Simulation summary

compound & space group & method & result & measured \\
\hline
KYGeS4 & P21 & r²SCAN & volumetric mass density 3.05 g/cm³; energy relative to the most stable decomposition products -20 meV per atom; energy of cohesion 4.42 eV/atom & - \\
Sr3Nb4O12 & Im-3 & r²SCAN & volumetric mass density 5.37 g/cm³; energy relative to the most stable decomposition products 2 meV per atom; energy of cohesion 6.56 eV/atom; D(E_F) 0.20 per eV per atom & - \\
W5N6 & P63/mcm & r²SCAN & volumetric mass density 14.41 g/cm³; energy relative to the most stable decomposition products 10 meV per atom; energy of cohesion 6.74 eV/atom; D(E_F) 0.07 per eV per atom & - \\
Sn2SeS & P21/m & r2SCAN+rVV10 & volumetric mass density 5.59 g/cm³; energy relative to the most stable decomposition products 4 meV per atom; energy of cohesion 3.67 eV/atom & - \\
CuZn2InS4 & I-4 & r²SCAN & volumetric mass density 4.46 g/cm³; energy relative to the most stable decomposition products 4 meV per atom; energy of cohesion 3.44 eV/atom & - \\
Ba2Zn2ClF7 & P21/m & r²SCAN & volumetric mass density 5.02 g/cm³; energy relative to the most stable decomposition products 0 meV per atom; energy of cohesion 4.47 eV/atom & - \\
LiCoMnO4 & P4122 & r²SCAN & volumetric mass density 4.76 g/cm³; energy relative to the most stable decomposition products -39 meV per atom; energy of cohesion 4.91 eV/atom & - \\
NaPb2BiO6 & R3 & r²SCAN & volumetric mass density 8.51 g/cm³; energy relative to the most stable decomposition products 30 meV per atom; energy of cohesion 3.79 eV/atom & - \\
Sr2NbO4 & I4/mmm & r²SCAN & volumetric mass density 5.40 g/cm³; energy relative to the most stable decomposition products 28 meV per atom; energy of cohesion 6.08 eV/atom; D(E_F) 0.24 per eV per atom & - \\
BiSb3Se6 & P21/m & r2SCAN+rVV10 & volumetric mass density 6.23 g/cm³; energy relative to the most stable decomposition products 4 meV per atom; energy of cohesion 3.04 eV/atom & - \\
SrY4Se5 & R-3m & r²SCAN & volumetric mass density 5.56 g/cm³; energy relative to the most stable decomposition products 9 meV per atom; energy of cohesion 5.17 eV/atom; D(E_F) 0.38 per eV per atom & - \\
Sc10Ge3Sb3 & P-62m & r²SCAN & volumetric mass density 4.99 g/cm³; energy relative to the most stable decomposition products 30 meV per atom; energy of cohesion 4.64 eV/atom; D(E_F) 0.71 per eV per atom & - \\
PrGaO3 & R-3c & r²SCAN & volumetric mass density 7.40 g/cm³; energy relative to the most stable decomposition products 6 meV per atom & PrGaO3 (perovskite, Pnma): density = 7.399 g/cm³ (from unit-cell volume) \\
GaSb & I4/mmm & r²SCAN & volumetric mass density 6.71 g/cm³; energy relative to the most stable decomposition products 315 meV per atom; energy of cohesion 2.61 eV/atom; D(E_F) 0.49 per eV per atom & GaSb (F-43m): density = 5.6137 g/cm³ (single crystal, 298 K); GaSb (zincblende, F-43m): cohesive energy = 2.99 eV per atom \\
Pt2Sn & I4/mmm & r²SCAN & volumetric mass density 14.61 g/cm³; energy relative to the most stable decomposition products 58 meV per atom; energy of cohesion 5.28 eV/atom; D(E_F) 0.33 per eV per atom & - \\
BaCdGa3 & I-4m2 & r²SCAN & volumetric mass density 6.43 g/cm³; energy relative to the most stable decomposition products 17 meV per atom; energy of cohesion 2.77 eV/atom; D(E_F) 0.32 per eV per atom & - \\
Lu4Hf3O12 & P-1 & r²SCAN & volumetric mass density 9.94 g/cm³; energy relative to the most stable decomposition products -15 meV per atom; energy of cohesion 7.56 eV/atom & - \\
TaV2N3 & C2/m & r²SCAN & volumetric mass density 9.13 g/cm³; energy relative to the most stable decomposition products 93 meV per atom & - \\
Sb2Te3 & R-3m & r2SCAN+rVV10 & volumetric mass density 6.67 g/cm³; energy of cohesion 2.58 eV/atom; D(E_F) 0.164 per eV per atom & density = 6.57 g/cm³, cohesive energy = 2.53 eV per atom (heats of formation) \\
Ac2Ga2Te & R-3m & r2SCAN+D4 & volumetric mass density 7.91 g/cm³; energy relative to the most stable decomposition products -48 meV per atom; D(E_F) 0.24 per eV per atom & - \\
CsAs5S8 & Cm & r2SCAN+rVV10 & volumetric mass density 3.76 g/cm³; energy relative to the most stable decomposition products 89 meV per atom; energy of cohesion 3.19 eV/atom & - \\
Y2CuTe & Cmcm & r2SCAN+rVV10 & volumetric mass density 6.08 g/cm³; energy relative to the most stable decomposition products 45 meV per atom; energy of cohesion 4.71 eV/atom; D(E_F) 0.45 per eV per atom & - \\
K4ZnBi2 & C2221 & r²SCAN & volumetric mass density 3.70 g/cm³; energy relative to the most stable decomposition products -30 meV per atom; energy of cohesion 1.84 eV/atom & - \\
Ta2O5 & C2 & r²SCAN & volumetric mass density 9.34 g/cm³; energy relative to the most stable decomposition products 413 meV per atom; energy of cohesion 6.98 eV/atom & Ta2O5 (phase not stated): density = 8.2 g/cm³ (printed as specific gravity); Ta2O5 (rhombic): cohesive energy = 7.1745 eV per atom (0 K) \\